Computed values

HfMoS3Te (space group P3m1) (at 2 GPa) was studied in PBEsol+DMFT, where its largest lasting moment of a d shell in the paramagnet equals 0.032 μB, its largest instantaneous moment of a d shell equals 1.744 μB and its mass enhancement of the quasiparticles equals 1.021.
Within mBEEF, Mg3Y4Al (space group P4/mmm) is found to have a density of states within about 0.2 eV of the Fermi level of 0.831 states/eV per atom.